DFT results

Q: What does r²SCAN give for BaSrHf₂O₆ (space group Fm3̄m) (biaxially strained by -3.6% in the (001) plane)?
A: The density is 8.402 g/cm³, the mean distance to the nearest neighbour is 2.181 Å, the shortest distance from Ba to its first shell of neighbours is 2.819 Å, the longest distance from Ba to its first shell of neighbours is 2.901 Å and the strain normal to the (001) plane is 1.920 %.

Task: estimate the GGA-PBE result for AlCu₂InO₄ (space group P3̄m1).
Answer: energy of formation -1.48 eV per atom

Task: estimate the GFN1-xTB (tight binding) result for W2SSe3 (space group P3m1) (-1.5% uniaxial strain along [1-100], other dimensions held) (remark: doubtful).
Answer: hole mass (harmonic mean over directions) 0.802 m_e

Q: What does GGA-PBEsol give for ordered In₀.₅Al₀.₅N (space group R3̄m)?
A: The shear modulus (Hill average) is 134.7 GPa, the Young's modulus (Hill average) is 334.1 GPa, the elastic constant C11 is 410.8 GPa, the elastic constant C12 is 133.5 GPa and the elastic constant C13 is 93.60 GPa.

Q: What does GGA-PBE give for Cr6Co16Ge7 (space group Fm-3m)?
A: The volume is 12.4 Å³ per atom.

Q: What does DFT-LDA give for L12 Ni₃Fe (-4.5% biaxial strain parallel to (001), zero out-of-plane strain)?
A: The density of states at the Fermi level is 0.736 states/eV per atom, the mean Fermi velocity is 3.168 10⁵ m/s, the spin polarisation near the Fermi level is -57.74 % and the largest spin moment on one atom is 2.701 μB.
In experiments on unstrained Ni3Fe (Cu3Au type, Pm-3m), the ordered moment is 2.99 μB (for Fe, ordered state).

Q: What does GGA-PBE give for CdZn2Te3 (space group C2221)?
A: The mean electron mass is 0.07 electron masses.

Task: estimate the MACE-MPA-0 (machine-learned potential) result for AlNbO₄ (space group Pmma).
Answer: energy of formation -2.79 eV per atom

Task: estimate the GW (G₀W₀@PBE) result for ordered In₀.₂Ga₀.₈As (space group I4̄).
Answer: calculated smallest direct gap 0.988 eV
In the lab, In0.2Ga0.8As (alloy, F-43m) shows a band gap of 1.13 eV (film, 300 K, direct, epitaxial single crystal on (100) GaAs, n = 1e17 to 1e18 cm-3, electroreflectance).

Q: What does revPBE give for RuCoPdNi (space group Pmmm)?
A: The density of states within about 0.2 eV of the Fermi level is 1.239 states/eV per atom, the spin polarisation near the Fermi level is -18.32 % and the largest spin moment on one atom is 1.869 μB.

Task: estimate the HSE06@PBE result for Ga4Al3As7 (space group Cm) (+1.2% biaxial strain in the (100) plane).
Answer: calculated band gap 1.73 eV

Q: What does AM05 give for CoPtSi₂ (space group Pmm2)?
A: The mean Fermi velocity is 3.520 10⁵ m/s.

Q: What does PBE+D3(BJ) give for CsLaNF (space group R3m) (under uniaxial strain of -1.5% in the [112̄0] direction)?
A: The volume is 22.5 Å³ per atom.

Task: estimate the r²SCAN result for cubic perovskite BaMoO₃ (under 2 GPa).
Answer: lowest optical phonon at the zone centre (negative if imaginary) 148.2 cm⁻¹

Task: estimate the r2SCAN+rVV10 result for barium monoferrite (BaFe₂S₄) (remark: doubtful).
Answer: mean electron mass 3.20 electron masses

Q: What does GW (G₀W₀@PBE) give for ZrSiO₄ (space group Cmmm) (in the TiSiO₄ lattice)?
A: The calculated smallest direct gap is 3.061 eV.

Q: What does revPBE+SOC give for ZrAl2Sn (space group Pmm2) (+2% uniaxial strain along [100]) (remark: doubtful)?
A: The mean Fermi velocity is 4.680 10⁵ m/s.

Q: What does GGA-PBEsol give for Nb₃WNi₄Si₄ (space group Pm) (biaxially strained by -1.6% in the (001) plane)?
A: The volume is 12.8 Å³ per atom.

Q: What does PET-OMAD-S (machine-learned potential) give for a two-dimensional structure of PtS₂?
A: The lowest optical phonon at the zone centre (negative if imaginary) is 299.7 cm⁻¹.

Q: What does GGA-PBE give for MnFe3Ni4 (space group I4/mmm) (+1.5% uniaxial strain along [001])?
A: The volume is 11.5 Å³ per atom.

Task: estimate the PW91 result for SnGeBi₂Te₅ (space group P1) (56% unlike-species pairs, P1 ordering).
Answer: energy of formation -0.17 eV per atom

Q: What does GGA-PBE give for Ba₂AlNbO₆ (space group Fm3̄m)?
A: The shear modulus (Hill average) is 92.61 GPa, the Young's modulus (Hill average) is 232.2 GPa, the Poisson's ratio (Hill average) is 0.254, the longitudinal speed of sound in a polycrystal is 6.704 km/s and the transverse speed of sound in a polycrystal is 3.850 km/s.

Task: estimate the r²SCAN result for TiNbRu₂ (space group P4/mmm).
Answer: volume 15.1 Å³ per atom

Task: estimate the SCAN result for Pb₂NbWO₆ (space group P4/mmm) (under 8 GPa).
Answer: density of states within about 0.2 eV of the Fermi level 0.338 states/eV per atom